DFT results

DFT (PBEsol) gives the yttrium ruthenium tin carbide Y2Ru2SnC (Immm, #71) a total magnetic moment per atom of 0.0 μB per atom. rev-vdW-DF2 gives Y2PI2 (R-3m, #166) a total magnetic moment per atom of 0.0 μB per atom. r2SCAN meta-GGA predicts that the niobium molybdenum silicide Nb3Mo2Si3 (P63/mcm, #193) has a total magnetic moment per atom of 0.0 μB per atom. r2SCAN meta-GGA predicts that wurtzite beryllium selenide has a total magnetic moment per atom of 0.0 μB per atom. r2SCAN meta-GGA predicts that the lead tantalum fluoride PbTaF7 (C2/c, #15) has a total magnetic moment per atom of 0.0 μB per atom. r2SCAN+rVV10 predicts that Pb(HF2)F (P21/m, #11) has a total magnetic moment per atom of 0.0 μB per atom. r2SCAN+rVV10 predicts that tin hexaselenohypodiphosphate (P21/c, #14) has a total magnetic moment per atom of 0.0 μB per atom. DFT (PBE) gives Li2SiTeO6 (P-1, #2) a total magnetic moment per atom of 0.0 μB per atom.